Compound	Symmetry	Theory	Result
tetragonal TaPd12Ga3	P4/mmm, No. 123	r2SCAN	colour CIELAB (L*) 84; colour CIELAB (a*) -1; colour CIELAB (b*) 5; colour CIELAB (C*) 5
orthorhombic BaSrMgSbAs	Cmc21, No. 36	r2SCAN+rVV10	field gradient Vzz (Sb) -8.24 ×10²¹ V/m²; field gradient's asymmetry (Sb) 0.06; quadrupole coupling size (Sb) 108 MHz; highest NQR line (Sb) 32.5 MHz; field gradient Vzz (As) 8.38 ×10²¹ V/m²; field gradient's asymmetry (As) 0.56
orthorhombic Sr3In2Sn3	Cmcm, No. 63	r2SCAN	elastic constant (C44) 22.4 GPa; elastic constant (C55) 16.1 GPa; elastic constant (C66) 8.8 GPa
tetragonal Na3Cl	P4/mmm, No. 123	r2SCAN+rVV10	interband ε2 (0.5 eV) 0.05; interband ε2 (0.75 eV) 0.83; interband ε2 (1 eV) 1.2; interband ε2 (1.25 eV) 8.1; interband ε2 (1.5 eV) 5.7; interband ε2 (2 eV) 2.9
monoclinic BaAl2SnS6	C2/c, No. 15	r2SCAN+rVV10	volume 24 Å³ per atom
Nb3AuC2	P63/mmc	r2SCAN	permittivity at 633 nm (ε1) -7.4; permittivity at 633 nm (ε2) 22
rhombohedral Sc2PSe	R-3m, No. 166	r2SCAN	nearest neighbours (Sc–P) 2.61 Å; nearest neighbours (Sc–Se) 2.79 Å
tetragonal MoPd2Cu	P4/mmm, No. 123	r2SCAN	formation energy -0.1 eV per atom
C16H15AgClN3	P-1	r2SCAN with spin–orbit coupling	valence spin splitting 0.00 meV; valence spin splitting coefficient α 0.00 eV Å; conduction spin splitting 0.00 meV; conduction spin splitting coefficient α 0.00 eV Å
monoclinic V2W3Al	C2/m, No. 12	r2SCAN	shear modulus 92.2 GPa; Young's modulus 244 GPa; Poisson ratio 0.33; density 12.6 g/cm³; hydrostatic bulk modulus 233 GPa; universal anisotropy index 0.19
rhombohedral La5Fe2B6	R-3m, No. 166	r2SCAN	nearest neighbours (B–B) 1.82 Å; nearest neighbours (Fe–B) 2.17 Å; nearest neighbours (La–B) 2.79 Å; nearest neighbours (La–Fe) 3.22 Å
monoclinic Ta2V4C3P3	C2/c, No. 15	r2SCAN	colour CIELAB (L*) 76; colour CIELAB (a*) 1; colour CIELAB (b*) 3; colour CIELAB (C*) 3
Zr3IrPdAuZn3	P-6	r2SCAN	states at the Fermi level per eV per atom of its element (Zr 4d) 0.80; states at the Fermi level per eV per atom of its element (Ir 5d) 0.20; states at the Fermi level per eV per atom of its element (Pd 4d) 0.12; states at the Fermi level per eV per atom of its element (Au 5d) 0.063; states at the Fermi level per eV per atom of its element (Zn 3d) 0.008
rhombohedral K3CeBi3S8	R-3m, No. 166	r2SCAN+rVV10	formation energy -1.2 eV per atom
orthorhombic KZnPuSe3	Cmcm, No. 63	r2SCAN+rVV10	band centre from the valence band top (filled shells, Pu 5f) -0.72 eV; electrons per atom (filled shells, Se 4p) 4.8; band centre from the valence band top (filled shells, Se 4p) -2.74 eV
tetragonal Ca2Ni3RuAs4	P-4m2, No. 115	r2SCAN	nearest neighbours (Ni–As) 2.35 Å; nearest neighbours (Ru–As) 2.45 Å; nearest neighbours (Ca–As) 3.12 Å
Rb4Pt2AsP	Amm2	r2SCAN+rVV10	states at Fermi level with spin-orbit coupling 0.25 per eV per atom
K2Pa2S5	Cmce	r2SCAN+rVV10 shifted to the HSE06 gap	refractive index at long wavelengths 3.35; electronic permittivity 11.2; refractive index at 589 nm 2.27; birefringence at long wavelengths 1.402; birefringence at 589 nm 0.320; onset of direct absorption at 1 per μm 0.77 eV
AgSb2TeSe3	R-3m	r2SCAN+rVV10	permittivity at 633 nm (ε1) 22; permittivity at 633 nm (ε2) 10
orthorhombic LuMnSi	Pnma, No. 62	r2SCAN	reflectance (450 nm) 48 %; reflectance (550 nm) 45 %; reflectance (633 nm) 46 %; reflectance (650 nm) 48 %
orthorhombic YCoIn2	Cmcm, No. 63	r2SCAN	formation energy -0.3 eV per atom
orthorhombic ordered Hf0.5Zr0.5B2	Immm, No. 71	r2SCAN	interband ε2 (0.5 eV) 18; interband ε2 (0.75 eV) 23; interband ε2 (1 eV) 26; interband ε2 (1.25 eV) 27; interband ε2 (1.5 eV) 26; interband ε2 (2 eV) 21
monoclinic TlAgLaCl5	C2/c, No. 15	r2SCAN+rVV10	nearest neighbours (Ag–Cl) 2.56 Å; nearest neighbours (La–Cl) 2.75 Å; nearest neighbours (Tl–Cl) 3.09 Å
Ca2CrPt7P3	I-4m2	r2SCAN	shear modulus 58.0 GPa; Young's modulus 156 GPa; Poisson ratio 0.34; density 12.1 g/cm³; hydrostatic bulk modulus 165 GPa; universal anisotropy index 0.02
YScMg4Zn2	P-4m2	r2SCAN	elastic constant (C11) 111 GPa; elastic constant (C12) 9.7 GPa; elastic constant (C13) 40.3 GPa; elastic constant (C33) 81.1 GPa; elastic constant (C44) 49.9 GPa; elastic constant (C66) 20.1 GPa
hexagonal Y2MnIr3	P63/mmc, No. 194	r2SCAN	largest spin moment within a sphere 3.48 μB; best other order less best altermagnet -53 meV per magnetic atom
tetragonal Ta2MnNi9	P4/mmm, No. 123	r2SCAN	states at the Fermi level 0.17 per eV per atom
CsAgIn2Br8	P-3	r2SCAN+rVV10 shifted to the HSE06 gap	refractive index at 589 nm (across c) 1.97; refractive index at 589 nm (along c) 1.94
monoclinic TlZnInCl4	P21/m, No. 11	r2SCAN+rVV10	hole mass (along b) 1.1 m_e; hole mass (at 7° from c) 1.3 m_e; hole mass (at 7° from the normal to the bc plane) 6.1 m_e
monoclinic AgPO2F2	C2/c, No. 15	r2SCAN	mean Bader basin volume (Ag) 19.9 Å³; mean Bader basin volume (P) 2.9 Å³; mean Bader basin volume (O) 15.6 Å³; mean Bader basin volume (F) 16.7 Å³
rhombohedral YAgSeS	R-3m, No. 166	r2SCAN with spin–orbit coupling	valence spin splitting 0.00 meV; valence spin splitting coefficient α 0.00 eV Å; conduction spin splitting 0.00 meV; conduction spin splitting coefficient α 0.00 eV Å
monoclinic CuMg(SeO4)2	P21/c, No. 14	HSE06	calculated least direct gap 4.29 eV